DFT results

Crystal, System, Functional, Remark, Result
amorphous SiO2 surface with 1.4 free OH/nm², "etch step (*O)3SiF + HF(g) → (*O)2SiF2 + *OH (HF breaking the Si-O back bond), at the Si that starts bonded to F at 1.58, O at 1.63, O at 1.63 and O at 1.65 Å, whose 1.65 Å bond breaks, 1.45 nm² cell", r²SCAN+rVV10, "one patch of a glass that a learned potential made; one site of one small amorphous model; other bonds change too; the surface is metastable, as it has a lower form", zero-point energy term ΔZPE in the reaction barrier from the adsorbed state -0.06 eV; vibrational zero-point correction to the saddle-point energy relative to the infinitely separated reactants 0.01 eV; vibrational zero-point correction to the product energy with respect to the infinitely separated reactants 0.11 eV
otherwise Cl-terminated Si(001)-(2×1), "reaction Ge2H6(g) → GeH3* + GeH3* (dissociative adsorption) at the two atoms of one dimer (bare Si and bare Si), 2.36 nm² cell", r²SCAN+rVV10, -, "ZPE shift of the forward reaction barrier, from the adsorbed state -0.02 eV; ZPE contribution to the saddle-point energy relative to the separated reactants -0.01 eV; change in the pre-reaction adsorption energy on including ZPE 0.01 eV; ΔE_ZPE of the product state, referenced to the separated reactants 0.07 eV"